Computed values

* Sc4CoSb4 (P-43m), (100) surface: r2SCAN E_surf 0.60 J/m²